Simulation summary

Task: estimate the PBEsol on rescaled r2SCAN geometries (VASP) result for Ge on N's site at the intrinsic stacking fault on (111) in AlN [F-43m] (charge -1) (remark: not checked against measurements; uncertain by about 0.02 eV from the potential step across the fault).
Answer: dopant segregation energy at the site closest to the fault plane, taken from the side of the polar fault with the lower dopant energy, negative values meaning segregation is favored 0.498 eV and minimum segregation energy over sites near the planar fault, for the side of the polar fault on which the defect has the lower energy, negative if bound to the fault 0.098 eV

Task: estimate the r2SCAN result for As on Os's site at the I2 stacking fault on (0001) in Os [P63/mmc] (remark: not checked against measurements; the reference site may not be converged).
Answer: segregation energy at the site closest to the fault plane (negative = bound) -0.788 eV

Task: estimate the PBEsol on rescaled r2SCAN geometries (VASP) result for La solute atom at an Au lattice site, coherent TB on (111), in Au [No. 225] (remark: not checked against measurements).
Answer: segregation energy at the site closest to the fault plane (negative = bound) -0.054 eV

Task: estimate the PBEsol on r2SCAN geometries result for interstitial N at the coherent twin boundary on (112) in Nb [Im-3m] (after sliding sideways from the ideal structure) (remark: not checked against measurements; may be too low, as whole planes slid; may not be converged with the cell's size).
Answer: segregation energy at the lowest-energy site in the fault (negative = bound) 0.093 eV

Task: estimate the RPBE on rescaled rev-vdW-DF2 geometries result for substitutional Rh at a top-layer Si site of the Si-terminated IrSi(011) surface (c > a > b cell setting) (remark: the same calculation in rev-vdW-DF2 missed its lab check on pure metals; reference state: a whole plane shifted sideways, so it may depend on the slab's size).
Answer: impurity segregation energy, E(this site) − E(same site type 4.5 Å deep) -0.84 eV

Task: estimate the HSE06 on r2SCAN geometries (VASP) result for interstitial He at the (5,3) triple Shockley stacking fault on the (0001) plane of CSi [No. 186] (4H stacking, Zhdanov indices ordered towards the Si face, total charge 0 e) (remark: not checked against measurements).
Answer: guest–fault segregation energy, lowest site near the fault centre, negative if bound -0.003 eV

Task: estimate the r2SCAN+rVV10 on rescaled rev-vdW-DF2 geometries result for substitutional Mg at a top-layer Al site of the Al-terminated NiAl(100) surface (remark: the same calculation in rev-vdW-DF2 missed its lab check on pure metals).
Answer: impurity segregation energy, E(this site) − E(same site type 5.7 Å deep) -1.37 eV

Task: estimate the PBEsol on r2SCAN geometries result for V substituting for Si at an extrinsic stacking fault (ESF) on (111) in Si [No. 227] (defect charge of +1) (remark: not checked against measurements; the charge may not stay on the guest; the cell has no gap, so the charge may not stay on the guest).
Answer: segregation energy at the site closest to the fault plane (negative = bound) 0.050 eV and segregation energy at the lowest-energy site near the fault (negative = bound) 0.025 eV